DFT results

Within LDA, Fe substituting for Pt in K3PtH5 (P4/mbm) (1 in 4) is found to have a net spin moment of the cell of 2 μB and a largest spin moment on one atom of 1.966 μB. cubic Sc-W-Cr compound ScWCr4 (F-43m) was studied in HSE06, where its density of states within about 0.4 eV of the Fermi level equals 0.407 states/eV per atom. An atomically thin sheet of O3-nickel dioxide (N = 3 layers) was studied in LDA, where its cleavage energy equals 0.28 J/m2. The (110) facet of tetragonal C1 Hf1 N2 Nb2 (I4mm) (11.1 Å thick) was studied in r²SCAN, where its surface energy equals 1.50 J/m2. Within GGA-PBEsol, tetragonal Sr-Mg compound Sr3Mg2 (P4/mmm) is found to have a bulk modulus of 18 GPa. The (101) facet of tetragonal zirconium niobium silicide (Zr2NbSi2) (P4/mbm) (11.4 Å thick) was studied in HSE06 (remark: doubtful: it includes the strain energy of another functional's geometry), where its surface energy equals 2.60 J/m2. The (010) facet of monoclinic ordered Sr0.2Ca0.8O (C2/m) (6.8 Å thick) was studied in LDA, where its electron affinity equals 0.83 eV. Within PET-OMat-S (machine-learned potential), cubic Y-Sc-Pt compound YScPt2 (Fm-3m) is found to have a volume of 19.8 Å³/atom. Within GGA-PBEsol, a neutral La-on-Al antisite (5-fold site) in La2Pt4Al3Si (P-4m2) (30-atom cell, from the pure elements) is found to have a formation energy of 1.69 eV. The (001) facet of orthorhombic Ta-W-Mo compound Ta6WMo5 (Immm) (20.3 Å thick) was studied in r²SCAN, where its density of states within about 0.2 eV of the Fermi level equals 0.725 states/eV per atom. Within PET-OMAD-S (machine-learned potential), the (111) facet of body-centered cubic vanadium (7.7 Å thick) is found to have a surface energy of 2.78 J/m2. Measurements on V (bcc, Im-3m) find a mean surface energy of 2.5 J/m². Within HSE12, an Ag atom occupying a Ni lattice site (Ag_{Ni}) in tetragonal Co-Pt-Ni compound CoPt4Ni4 (I4/mmm) (sublattice concentration 1/12) (remark: doubtful: the cells may be in different spin or electronic states, so their differences needn't come from the stated change) is found to have a density of states within about 0.4 eV of the Fermi level of 0.329 states/eV per atom, a spin polarisation near the Fermi level of -18.71 % and a net spin moment of the cell of 23.29 μB. C substituting for N (next to 4 Hf, 1 Mo and 1 Ti) in Hf2TiMoN2 (Amm2) (1 in 8) was studied in GGA-PBEsol, where its density of states within about 0.4 eV of the Fermi level equals 0.535 states/eV per atom. Within MEAM (force field), the (101) surface of Pt4Cu (I4/m) (9.8 Å film) is found to have a surface energy of 2.30 J/m2. Within GGA-PBEsol, a K atom occupying a La lattice site (K_{La}) in orthorhombic lanthanum scandium palladium antimonide (La2ScPd4Sb3) (C222) (sublattice concentration 1/6) is found to have a density of states within about 0.4 eV of the Fermi level of 0.538 states/eV per atom. Within LDA, triclinic C3 Ge1 Si3 Sn1 (P1) is found to have a density of states within about 0.4 eV of the Fermi level of 0.129 states/eV per atom. Within WC, MnZn2N3 (Cmc21) (remark: not the ground state) is found to have a magnetic moment of 0.30 μB/atom. The (100) facet of tetragonal Sb1 Sc5 Te4 (I4/m) (9.2 Å thick) was studied in r2SCAN+rVV10, where its density of states within about 0.2 eV of the Fermi level equals 0.685 states/eV per atom. Within MACE-MPA-0 (machine-learned potential), the (010) facet of monoclinic hafnium nickel phosphide (Hf2NiP) (P21/m) (7.1 Å thick) is found to have a surface energy of 1.98 J/m2. Within HSE06, the (010) surface of Ga4AlAsSb4 (Cm) (6.4 Å film) is found to have an electron affinity of 4.52 eV. A neutral In antisite on the Al site (In_{Al}) in hexagonal Sc-In-Al compound ScInAl (P-6m2) (36 atoms per supercell, pure elements as reference) was studied in PET-OMat-S (machine-learned potential), where its formation energy equals 0.22 eV. Within GGA-PBEsol, a Ti atom occupying a Zn lattice site (Ti_{Zn}) in wurtzite zinc(II) sulfide (sublattice concentration 1/18) is found to have a net spin moment of the cell of 1.999 μB and a largest spin moment on one atom of 1.353 μB. Within BLYP, Ba3Fe2PbO9 (P-3m1) (remark: doubtful: it includes the strain energy of another functional's geometry) is found to have a formation energy of -1.84 eV/atom. In substituting for Sn (4-fold site) in Sr2Ag4GaSn3 (C222) (1 in 9) was studied in HSE06, where its density of states within about 0.4 eV of the Fermi level equals 0.389 states/eV per atom.